{"compound": "zinc-blende magnesium selenide", "system": "(1 1 0) surface, 8.4 Å thick", "method": "HSE06@PBE", "ionization potential [eV]": 6.95}
{"compound": "Ga6Te5Se", "system": "sheet", "method": "revPBE+D3(BJ)", "remark": "doubtful", "ionization potential [eV]": 5.15}
{"compound": "HfSiC2", "space_group": "R3m, rhombohedral", "system": "(11-20) surface, 8.2 Å thick", "method": "DFT (PBEsol)", "ionization potential [eV]": 3.84}
{"compound": "GaAlNAs", "space_group": "P3m1", "system": "(11-20) surface, 3.5 Å film", "method": "DFT-LDA", "ionization potential [eV]": 5.43}
{"compound": "Y2GaInN4", "space_group": "R-3m, rhombohedral", "system": "(11-20) surface, 5.0 Å thick", "method": "HSEsol", "ionization potential [eV]": 3.81}
{"compound": "Mg2SnSiN4", "space_group": "I-4, tetragonal", "system": "(1 0 0) surface, 4.7 Å thick", "method": "PW91", "ionization potential [eV]": 4.28}
{"compound": "silver(II) fluoride", "space_group": "P21/c, monoclinic", "system": "2D sheet, 2 monolayers", "method": "PBE+D3(BJ)", "ionization potential [eV]": 7.08}
{"compound": "TaNSe", "space_group": "P21/c", "system": "(010) surface, 5.7 Å film", "method": "DFT-LDA", "ionization potential [eV]": 6.21}
{"compound": "ordered Sc0.8Al0.2N", "space_group": "I4/mmm, tetragonal", "system": "(1 1 0) surface, 6.7 Å thick", "method": "DFT-LDA", "ionization potential [eV]": 3.69}
{"compound": "alpha-GeTe", "space_group": "R3m", "system": "(11-20) surface, 10.6 Å film", "method": "DFT (PBE)", "ionization potential [eV]": 4.89}
{"compound": "delafossite copper gallium oxide", "system": "(11-20) surface, 8.9 Å thick", "method": "r²SCAN+D4", "ionization potential [eV]": 4.72}
{"compound": "YAl2N3", "space_group": "Cmc21, orthorhombic", "system": "(1 1 0) surface, 5.0 Å thick", "method": "DFT (PBE)", "ionization potential [eV]": 3.40}
{"compound": "M-YTaO4", "space_group": "C2/c", "system": "(010) surface, 11.1 Å film", "method": "DFT (PBE)", "ionization potential [eV]": 7.08}
{"compound": "ferroelectric lithium niobate", "system": "(11-20) surface, 10.3 Å thick", "method": "DFT (PBE)", "ionization potential [eV]": 6.80}
{"compound": "MnVO4", "space_group": "Pmn21, orthorhombic", "system": "(1 0 0) surface, 5.7 Å thick", "method": "WC", "ionization potential [eV]": 5.70}
{"compound": "Mg2Cd2I5Cl3", "system": "2D sheet", "method": "HSE06@PBE", "ionization potential [eV]": 6.65}